Calculated properties

Al4 As1 Cu3 S6 (R3, no. 146) | DFT-r2SCAN | volume 19.0 A^3/atom
Al4Ge3O12 (I222) | DFT-r2SCAN | bulk modulus B 176 GPa
Au1 Lu1 O2 (P6₃/mmc, no. 194) | DFT-r2SCAN | r2SCAN high-frequency relative permittivity 5.44
Si3 Zr2(110) surface (Pmma, no. 51) | DFT-r2SCAN | surface energy 1.68 J/m^2
Fe11 Ge12 Mn9 (Amm2, no. 38) | DFT-r2SCAN | site magnetic moment (max.) 3.47 μB | μ_0M 1.49 T | Fermi-level spin polarization magnitude 32 % | magnetic energy difference ΔE = E_other − E_FM (lowest-energy other order) 13 meV per magnetic atom
Cs2 Mg1 Se2 (Ibam, no. 72) | r²SCAN+rVV10 | volumetric mass density 4.07 g/cc | decomposition energy (negative if stable) -33 meV atom⁻¹ | atomisation energy per atom 3.25 eV atom⁻¹
Cr2Mo3O12 (Pbcn), (100) surface, slab: large | the study of adsorption in HSE06 (starting from r²SCAN's structures) | HSE06 adsorption energy of F 1.31 eV
Al1 F6 Sc1(100) surface (Fm3̄m, no. 225) | DFT-r2SCAN | surface energy 0.77 J/m^2
Ge1 Pt2 Sb1 (Pmmn, no. 59) | DFT-r2SCAN | calculated E_gap 0.00 eV
Ca2SeS (P3m1), (01-16) surface | r²SCAN+rVV10 (remark: may be polar) | surface energy 0.85 J/m^2
Mo6 N21 Ti13 (P3̄1m, no. 162) | DFT-r2SCAN | bulk modulus B 275 GPa
Ge1 I2 Sr3(001) surface (C2/m, no. 12), slab: large | the study of adsorption in HSE06 (starting from r²SCAN+rVV10's structures) | energy of adsorption of CO from the Heyd–Scuseria–Ernzerhof (HSE06) functional -0.47 eV
Al1 Ca3 Li4 N6 P1 (Cm, no. 8) | DFT-r2SCAN | volumetric mass density 2.81 g/cc | decomposition energy (negative if stable) 9 meV atom⁻¹ | atomisation energy per atom 4.30 eV atom⁻¹
half-Heusler NbIrSn, no spin | DFT-r2SCAN | formation energy from the elements -0.65 eV atom⁻¹
Br2 S1 Si1(100) surface (C2/c, no. 15) | DFT-r2SCAN | surface energy 0.02 J/m^2
K1 N3 Th2 (P3̄m1, no. 164) | DFT-r2SCAN | volume 19.1 A^3/atom
Ge1 Sc6 Te5 (C2/m, no. 12) | r²SCAN+rVV10 | volume 24.6 A^3/atom
Mg4 S5 Zn1 (P2₁, no. 4) | HISS | calculated bandgap energy E_g from HISS 4.90 eV | calculated E_g^dir − E_g (HISS) 0.00 eV
CdSnO2(OH)2 (C2/m) | r²SCAN+rVV10 | volume 11.1 A^3/atom
Be4 H2 Mg3 P4 (R3̄m, no. 166) | DFT-r2SCAN | shear modulus G 59 GPa | Young's modulus 144 GPa
Au3 Li1 (I4/mmm, no. 139) | DFT-r2SCAN | shear modulus G 36 GPa | Young's modulus 98 GPa
kotulskite (PdTe) (P63/mmc) | DFT-r2SCAN | formation energy from the elements -0.35 eV atom⁻¹ [observed: formation enthalpy = -9 kcal/mol (298 K)]
Co3 O24 V8 (P1̄, no. 2) | r²SCAN+U | bulk modulus B 51 GPa
Be1 Ni3 Si2 (P2₁2₁2₁, no. 19) | DFT-r2SCAN | total magnetic moment per atom 0.00 μB per atom
chalcopyrite zinc silicon nitride | DD-RSH-CAM with spin-orbit coupling | offset of the lowest direct gap above the band gap calculated with DD-RSH-CAM 0.22 eV
B2 Fe4 I1 La3 Si2 (I4̄m2, no. 119) | DFT-r2SCAN | volumetric mass density 6.11 g/cc | decomposition energy (negative if stable) 178 meV atom⁻¹ | atomisation energy per atom 4.93 eV atom⁻¹ | DOS at the Fermi level 0.63 per eV per atom
Au4 Ge3 P5 (Pc, no. 7) | DFT-r2SCAN | volumetric mass density 8.16 g/cc | decomposition energy (negative if stable) 16 meV atom⁻¹ | atomisation energy per atom 3.68 eV atom⁻¹ | DOS at the Fermi level 0.17 per eV per atom
Ga2 Hf6 N5 Y4(001) surface (C2/m, no. 12) | DFT-PBEsol | surface energy 1.48 J/m^2
zinc metaborate (ZnB₂O₄) (I4̄, no. 82) | DFT-HSE06 | calculated E_gap 6.94 eV
O4 Pd1 Rh1(102̄) surface (P2/m, no. 10) | DFT-r2SCAN | surface energy 1.43 J/m^2
Na2 Si5 Zn1(110) surface (I4̄2d, no. 122), against: TiO2 | r²SCAN+rVV10 (remark: the crystal distorts in a learned potential) | ionization potential (semilocal DFT) 3.34 eV | electron affinity E_ea calculated with a semilocal XC functional 2.80 eV
SrBi2Se4 (R-3m) | vdW-DF-cx | total magnetic moment per atom 0.00 μB per atom